Simulation summary

formula  space group  system  functional  remark  result
HfZrO4  P-1  Pb_Hf defect, alloy with an ordered atomic arrangement  DD-RSH-CAM  this charge state isn't settled  minimum Pb–O interatomic distance in charge state +2 2.07 Å; Pb off-site displacement, q = +2 0.15 Å; minimum Pb–O interatomic distance in charge state 0 2.09 Å; Pb off-site displacement, q = 0 0.04 Å; minimum Pb–O interatomic distance in charge state -2 2.24 Å; Pb off-site displacement, q = -2 0.13 Å
hexagonal La2O3  P-3m1  Pb on La's site  HSE  -  minimum Pb–O interatomic distance in charge state +1 2.18 Å; Pb off-site displacement, q = +1 0.25 Å; minimum Pb–O interatomic distance in charge state -1 2.40 Å; Pb off-site displacement, q = -1 0.06 Å
tetragonal HfO2  -  Pb_Hf defect  r²SCAN  this charge state isn't settled  minimum Pb–O interatomic distance in charge state +2 2.06 Å; Pb off-site displacement, q = +2 0.26 Å; minimum Pb–O interatomic distance in charge state 0 2.11 Å; Pb off-site displacement, q = 0 0.00 Å; minimum Pb–O interatomic distance in charge state -2 2.42 Å; Pb off-site displacement, q = -2 0.00 Å
argutite (GeO2)  -  Pb_Ge defect  DD-RSH-CAM  -  minimum Pb–O interatomic distance in charge state +2 1.95 Å; Pb off-site displacement, q = +2 0.47 Å; minimum Pb–O interatomic distance in charge state 0 2.06 Å; Pb off-site displacement, q = 0 0.00 Å
sinoite (Si2ON2)  -  Pb_Si defect  r²SCAN  -  minimum Pb–O interatomic distance in charge state +1 1.98 Å; Pb off-site displacement, q = +1 0.43 Å; minimum Pb–O interatomic distance in charge state 0 2.00 Å; Pb off-site displacement, q = 0 0.23 Å; minimum Pb–O interatomic distance in charge state -2 2.13 Å; Pb off-site displacement, q = -2 1.66 Å
ZnO  -  Pb_Zn defect  r²SCAN  -  minimum Pb–O interatomic distance in charge state +2 2.08 Å; Pb off-site displacement, q = +2 0.03 Å; minimum Pb–O interatomic distance in charge state +1 2.18 Å; Pb off-site displacement, q = +1 0.04 Å; minimum Pb–O interatomic distance in charge state 0 2.28 Å; Pb off-site displacement, q = 0 0.11 Å
rutile SnO2  P42/mnm  Pb on Sn's site  DD-RSH-CAM  this charge state isn't settled  minimum Pb–O interatomic distance in charge state +2 2.02 Å; Pb off-site displacement, q = +2 0.37 Å; minimum Pb–O interatomic distance in charge state +1 2.05 Å; Pb off-site displacement, q = +1 0.17 Å; minimum Pb–O interatomic distance in charge state 0 2.12 Å; Pb off-site displacement, q = 0 0.00 Å